compound	space group	method	remark	result
In₂YBa₃O₄	P4̄2m	r2SCAN	-	K_0 52 GPa
Co₃GeSi₅	P3m1	r2SCAN	-	crystal density 5.61 g cm⁻³; energy relative to competing phases 57 meV atom⁻¹; cohesive energy 4.92 eV/atom; density of states at the Fermi level 0.32 per eV per atom
Ti₃SrO₇	P2₁/m	r2SCAN	-	crystal density 4.25 g cm⁻³; energy relative to competing phases 4 meV atom⁻¹; cohesive energy 6.63 eV/atom
TiLiKSiO₅	P4/nmm	r2SCAN	-	calculated energy band gap 3.62 eV
AgY₂KO₄	P3̄m1	r2SCAN	-	V/N 16.2 A^3/atom
HgMg₃S₄	P4̄3m	r2SCAN	-	crystal density 3.56 g cm⁻³; energy relative to competing phases 34 meV atom⁻¹; cohesive energy 3.46 eV/atom
Ga₂Ni₁₂CoSb	P4/mmm	r2SCAN	the magnetic order is undecided	net magnetic moment μ 0.00 Bohr magnetons per atom
Ac₂C₃	I4̄3d	r2SCAN	-	net magnetic moment μ 0.00 Bohr magnetons per atom